DFT results

crystal, symmetry, system, method, remark, result
an O vacancy near the interface of amorphous SiO2 on amorphous InGaZnO4, -, "3.1 Å into the amorphous InGaZnO4 from interface 2, total charge 0, reaction: the O vacancy + H2 → 2 H on its cations", DFT-r2SCAN, one path at one site in one model; an end point may not be fully relaxed; the path dips below its start; the reactants have a lower arrangement; not checked against measurements, energy of the reaction-path starting point relative to the neutral site and H2 at infinite separation 1.16 eV
the reaction Ru(tmm)(CO)3* → Ru(CH2C(CH)CH2)(CO)3* + H* on Ru(10-11), -, tmm: trimethylenemethane, rev-vdW-DF2, -, "length of the breaking C-H bond in the transition state 1.67 Å; magnitude of the TS imaginary frequency with the slab atoms held fixed 896 1/cm; Q_ads^TS (Bader, net) -1.43 e; ZPE(TS) − ZPE(reactant state) -0.18 eV"
"In-Ga-Zn oxide (amorphous, 1:2:1 metal atomic ratio)", -, "In atom (neighbours O at 2.08, 2.10, 2.15, 2.16 and 2.18 Å; nearest metal In at 3.04 Å; 2.23 Å from the defect) at an O vacancy (charge +1; the missing O was bonded to 2 In, 1 Ga and 1 Zn; nearest metals Zn at 2.1 Å, In at 2.2 Å, In at 2.3 Å, Ga at 2.5 Å and In at 3.3 Å)", DFT-r2SCAN, not checked against measurements; a learned potential made the glass; this method's Ga and In couplings were 30 to 70% too small in two measured radicals; the isotropic part lacks core polarization; this form is never the stable one in HSE06, isotropic hyperfine parameter a for In-115 277 MHz; principal value of A(¹¹⁵In) with the smallest magnitude 266 MHz; ¹¹⁵In hyperfine coupling tensor principal component (intermediate in magnitude) 268 MHz; largest-magnitude eigenvalue of the In-115 hyperfine matrix 298 MHz
cubic yttrium oxide, "Ia-3, cubic", "Ta_Y center, on the 24d site with 6 O neighbours at a mean 2.28 Å", DFT-r2SCAN, -, "nearest-neighbour Ta–O distance, charge state 0 1.97 Å; displacement of Ta from the lattice site in charge state 0 0.54 Å; nearest-neighbour Ta–O distance, charge state -1 1.97 Å; displacement of Ta from the lattice site in charge state -1 0.63 Å"